compound  space group  theory  remark  result
SrMg2F6  P-31m  SevenNet-0 (machine-learned potential)  -  C44 34.62 GPa; highest phonon frequency at q = 0 for the cell used in the calculation 427.5 cm-1; Poisson's ratio (Hill) 0.305; polycrystalline longitudinal elastic wave velocity vl 5.543 km s⁻¹; transverse elastic wave velocity in the polycrystal 2.936 km s⁻¹; Debye temperature ΘD from the average sound velocity 403.7 K
tetragonal Nb₂PdSi₂  P4/mbm  PET-MAD-S 1.6 (machine-learned potential)  -  C44 113.4 GPa; Poisson's ratio (Hill) 0.308; polycrystalline longitudinal elastic wave velocity vl 6.447 km s⁻¹; transverse elastic wave velocity in the polycrystal 3.394 km s⁻¹; Debye temperature ΘD from the average sound velocity 455.9 K
rhombohedral Cu₃TaSSe₃  R3m  PET-OMat-S+D3(BJ) (machine-learned potential)  -  C44 29.01 GPa; Poisson's ratio (Hill) 0.254; polycrystalline longitudinal elastic wave velocity vl 3.490 km s⁻¹; transverse elastic wave velocity in the polycrystal 2.003 km s⁻¹; Debye temperature ΘD from the average sound velocity 239.9 K
rhombohedral Ru₂Pt₃  R3̄m  MACE-MPA-0 (machine-learned potential)  -  C44 63.42 GPa; Poisson's ratio (Hill) 0.337; polycrystalline longitudinal elastic wave velocity vl 4.884 km s⁻¹; transverse elastic wave velocity in the polycrystal 2.422 km s⁻¹; Debye temperature ΘD from the average sound velocity 328.2 K
HfZr2TiN4  P-6m2  MACE-MPA-0 (machine-learned potential)  -  C44 113.4 GPa; Poisson's ratio (Hill) 0.253; polycrystalline longitudinal elastic wave velocity vl 7.199 km s⁻¹; transverse elastic wave velocity in the polycrystal 4.141 km s⁻¹; Debye temperature ΘD from the average sound velocity 608.2 K
PbRuTeO6  P312  MACE-MPA-0 (machine-learned potential)  -  C44 32.93 GPa; Poisson's ratio (Hill) 0.298; polycrystalline longitudinal elastic wave velocity vl 4.402 km s⁻¹; transverse elastic wave velocity in the polycrystal 2.359 km s⁻¹; Debye temperature ΘD from the average sound velocity 318.5 K
NaAg2Cl3  I4/mmm  PET-OMat-S+D3(BJ) (machine-learned potential)  -  C44 8.18 GPa; Poisson's ratio (Hill) 0.374; polycrystalline longitudinal elastic wave velocity vl 3.583 km s⁻¹; transverse elastic wave velocity in the polycrystal 1.605 km s⁻¹; Debye temperature ΘD from the average sound velocity 195.2 K
rhombohedral AgAu₃In₄O₈  R3̄m  DFT-PBEsol  -  C44 16.48 GPa; highest phonon frequency at q = 0 for the cell used in the calculation 626.9 cm-1; formation energy referenced to the R3̄m phases of AgInO₂ and AuInO₂ -9.461 meV per atom; Poisson's ratio (Hill) 0.378; polycrystalline longitudinal elastic wave velocity vl 4.427 km s⁻¹; transverse elastic wave velocity in the polycrystal 1.961 km s⁻¹
UAu2Al2  Cmme  SevenNet-0 (machine-learned potential)  not the ground state  C44 35.20 GPa; Poisson's ratio (Hill) 0.394; polycrystalline longitudinal elastic wave velocity vl 3.554 km s⁻¹; transverse elastic wave velocity in the polycrystal 1.484 km s⁻¹; Debye temperature ΘD from the average sound velocity 184.3 K
rhombohedral K₅CuBi₂  R3̄m  DFT-PBEsol  -  C44 0.90 GPa; highest phonon frequency at q = 0 for the cell used in the calculation 220.2 cm-1; Poisson's ratio (Hill) 0.369
trigonal Li₂SrO₂  P3̄m1  DFT-PBEsol  -  C44 63.48 GPa; Poisson's ratio (Hill) 0.238; polycrystalline longitudinal elastic wave velocity vl 6.448 km s⁻¹; transverse elastic wave velocity in the polycrystal 3.783 km s⁻¹; Debye temperature ΘD from the average sound velocity 547.3 K
tetragonal RuPtNi₂Al₂  P4mm  PET-OMat-S (machine-learned potential)  -  C44 128.6 GPa; Poisson's ratio (Hill) 0.338; polycrystalline longitudinal elastic wave velocity vl 5.293 km s⁻¹; transverse elastic wave velocity in the polycrystal 2.616 km s⁻¹; Debye temperature ΘD from the average sound velocity 372.6 K
tetragonal Y₂NiAl₄Si₂  I4/mmm  PET-OMat-S (machine-learned potential)  -  C44 52.47 GPa; Poisson's ratio (Hill) 0.249; polycrystalline longitudinal elastic wave velocity vl 6.387 km s⁻¹; transverse elastic wave velocity in the polycrystal 3.693 km s⁻¹; Debye temperature ΘD from the average sound velocity 465.2 K
trigonal Pb₅SnS₃Se₃  P3m1  PET-OMAD-S (machine-learned potential)  -  C44 44.55 GPa; Poisson's ratio (Hill) 0.296
TaRuCo  P63/mmc  MACE-MPA-0 (machine-learned potential)  -  C44 115.2 GPa; Poisson's ratio (Hill) 0.319; polycrystalline longitudinal elastic wave velocity vl 5.875 km s⁻¹; transverse elastic wave velocity in the polycrystal 3.029 km s⁻¹; Debye temperature ΘD from the average sound velocity 418.3 K
tetragonal Pb₃Sn₂SeTe₄  I4/mmm  DFT (LDA)  -  C44 16.13 GPa; Poisson's ratio (Hill) 0.250; polycrystalline longitudinal elastic wave velocity vl 3.378 km s⁻¹; transverse elastic wave velocity in the polycrystal 1.950 km s⁻¹; Debye temperature ΘD from the average sound velocity 206.4 K